Li3Ni2NbO6 (C2/m)
functional: PBE+U
formation energy: -2.21 eV per atom

InGa3Sb4 (P3m1)
functional: MACE-MPA-0 (machine-learned potential)
formation energy: -0.14 eV per atom

AuCu2AsS4 (P-42m)
functional: LDA
remark: doubtful: it includes the strain energy of another functional's geometry
formation energy: -0.17 eV per atom

Pb5C2Ge2Sn (R3m)
functional: PBEsol
formation energy: 0.83 eV per atom

Tl2Fe2O3 (P21/c)
functional: PBE+U
formation energy: -1.07 eV per atom

WSiAs (P4/nmm)
functional: PBE
formation energy: -0.07 eV per atom

ScInAl2O6 (Cm)
functional: PBE
remark: doubtful: it includes the strain energy of another functional's geometry
formation energy: -2.72 eV per atom

ordered Ba0.5Ca0.5AuSi (Pmm2)
functional: PBEsol
formation energy: -0.60 eV per atom

YAl3O6 (C2/m)
functional: vdW-DF
remark: doubtful: it includes the strain energy of another functional's geometry
formation energy: -3.41 eV per atom

Pr4Ir7Ni3C4 (R-3m)
functional: PBE
formation energy: -0.15 eV per atom

CsTlBrF2 (Imm2)
functional: PBE
formation energy: -1.88 eV per atom

ordered PbZr0.5Ti0.5O3 (P4/mbm)
functional: SevenNet-0+D3(BJ) (machine-learned potential)
formation energy: -2.44 eV per atom

TiVSi4 (F222)
functional: MACE-MPA-0 (machine-learned potential)
formation energy: -0.50 eV per atom

MgCdZnSe3 (P3m1)
functional: PBEsol
remark: doubtful: it includes the strain energy of another functional's geometry
formation energy: -0.78 eV per atom

CaZnO2 (P3m1)
functional: PBE
formation energy: -2.15 eV per atom

Fe2Pd (P-6m2)
functional: SevenNet-l3i5 (machine-learned potential)
formation energy: -0.04 eV per atom